DFT (PBEsol) predicts that a (110) film of FePt (about 8 Å thick) has an E_vac − EF of 5.09 eV.